{"formula": "Bi₄S₃OCl₄", "sg": "P3m1", "xc": "BEEF-vdW", "direction-averaged hole mass m_h (harmonic mean) [m_e]": 1.151}
{"formula": "intermetallic Ni₂AuAl", "sg": "P4/mmm", "xc": "WC", "remark": "doubtful: the average over energy may be far from the value at the Fermi level itself, and can even change the other way", "electronic density of states near the Fermi level (within about 0.2 eV) [states/eV per atom]": 0.379, "average v_F [10⁵ m/s]": 2.582}
{"formula": "sodium tantalum nitride (NaTaN₂)", "sg": "I4̄2d", "xc": "vdW-DF-C09", "average volume per atom [A^3/atom]": 15.5}
{"formula": "GeSi₃", "sg": "P4̄m2", "case": "ε_[100] = +1.6%, uniaxial", "xc": "r2SCAN-L", "average volume per atom [A^3/atom]": 20.9}